Computed values

PdPtSe4 (P21/c) by r2SCAN => E_form -0.24 eV atom⁻¹
Nb4SnC2P (P-6m2), (11-20) surface, 4.9 Å film by PBEsol => surface energy γ 2.45 J/m2
monoclinic TaCs2Br2I4 (C2/m, monoclinic), K_Cs, 1 out of 8 by r²SCAN+D3(BJ) => N(E) within ~0.4 eV of EF 0.682 states/eV per atom
rhombohedral Y2PTe (R-3m, rhombohedral), (11-20) surface, 4.1 Å thick by r2SCAN => work function φ 2.96 eV
PtBa4P, thin film exposing the (001) face, thickness: approx. 10 Å, indexing: ordered cell, substitution: Au for outermost Pt by HSEsol => calculated Eg 0.00 eV
orthorhombic Al2InNP2 (Imm2, orthorhombic), (100) surface, 9.4 Å thick by LDA => conduction band minimum below the vacuum level 4.40 eV
cubic CdO2 (Pa-3), neutral Li interstitial, 24-atom cell, Cd-rich by HSE06 (remark: doubtful: it includes the strain energy of another functional's geometry) => defect formation enthalpy ΔHf -0.55 eV
wurtzite MgSe (P63mc, hexagonal), Ag_Mg, 1 out of 24 by PBEsol+D3(BJ) => total spin magnetic moment of the cell 0.998 Bohr magnetons, maximum site-projected spin moment 0.216 Bohr magnetons
CaZnOS (P63mc), (11-20) surface, 7.5 Å film by r2SCAN => conduction band minimum below the vacuum level 2.02 eV
rhombohedral NiPtBa2 (R3m, rhombohedral) by HSE06 => calculated Eg 0.00 eV
PNO (Cc) by r2SCAN => cell parameter a 6.555 angstrom, cell parameter along the b axis 6.572 angstrom, unit cell dimension c 4.618 angstrom
SiS, neutral V_Si in a sheet, 48-site supercell, μ_Si at the Si-rich limit by r2SCAN => defect formation enthalpy ΔHf 1.92 eV
L12 InAg3, Sr_Ag, 1 out of 24 by r²SCAN+SOC (remark: doubtful) => ΔE_sub 0.16 eV
hexagonal GaAl3Pd2Sc3 (P-6, hexagonal) by HSE06 => E_form -0.91 eV atom⁻¹
cubic GaNiRuMg (F-43m, cubic) by r²SCAN+rVV10 => N(E) within ~0.4 eV of EF 0.396 states/eV per atom
Ca2Pt2Cd, (010) film, about 9 Å thick, with Pd for the outermost Pt by PBEsol => average nearest-neighbor distance 2.756 angstrom, thickness between the outermost atoms 8.019 angstrom, nearest-neighbour separation between a substitutional atom and the host film 2.529 angstrom
triclinic BiPd2O4 (P-1, triclinic), In_Bi, 1 out of 4 by r²SCAN+SOC => N(E) within ~0.4 eV of EF 0.200 states/eV per atom
rhombohedral Ti3La4O12 (R-3, rhombohedral), Ga_Ti (site 2 of 2), 1 out of 6 by optB88-vdW => total spin magnetic moment of the cell 0.993 Bohr magnetons, maximum site-projected spin moment 0.183 Bohr magnetons
orthorhombic Al2ZnCu3 (Imma, orthorhombic), neutral V_Cu (14-fold site), 24-atom simulation cell by LDA => N(E) within ~0.4 eV of EF 0.196 states/eV per atom
tetragonal MoNb4Ta4 (I4/mmm, tetragonal), (110) surface, 13.8 Å thick by r2SCAN => average nearest-neighbor distance 2.768 angstrom, geometric slab thickness excluding atomic radii 11.54 angstrom, minimum interatomic distance 2.684 angstrom
hexagonal Ru6Ge2Si (P-62m, hexagonal) by r2SCAN => cell parameter a 7.096 angstrom, unit cell dimension c 2.787 angstrom, density 10.66 g/cc, average nearest-neighbor distance 2.528 angstrom, average distance between Ru and its 12 nearest neighbours 2.701 angstrom
MoWS2Se2, free-standing 2D crystal by LDA (remark: doubtful) => conduction band minimum below the vacuum level 4.68 eV
cubic Mg2GeO4 (Fd-3m, cubic), Cu_Ge, 25% Cu doping by r²SCAN+rVV10 => total spin magnetic moment of the cell 3 Bohr magnetons, maximum site-projected spin moment 1.106 Bohr magnetons
trigonal HgSnS2 (P3m1, trigonal), Bi_S (site 1 of 2), 1 out of 18 by LDA (remark: doubtful) => total spin magnetic moment of the cell 0.002 Bohr magnetons, maximum site-projected spin moment 0.000 Bohr magnetons